Formula & Space group & System & Theory & Result \\
\hline
ZrHf$_{2}$Ge$_{2}$ & P4/mbm & (221) face & r2SCAN & γ$_{surf}$ 1.9 J m⁻² \\
Föppl-structure Li$_{2}$O$_{2}$ & - & temperature: 300 & Boltzmann equation in the hybrid HSE06 & average lattice thermal conductivity at 300 K from the Boltzmann transport equation (HSE06) 4.97 W/(m·K); phonon thermal conductivity κ$_{ph}$ in the direction where it is lowest, from the Boltzmann equation with HSE06 at 300 K 4.41 W/(m·K); ratio of maximum to minimum directional lattice thermal conductivity at 300 K from the Boltzmann transport equation with HSE06 1.19; phonon ⟨Γ/ω⟩ at 300 K (HSE06, BTE) 5.30 %; wave-like tunneling fraction of κ$_{L}$ at 300 K from the Boltzmann transport equation with HSE06 13.00 % \\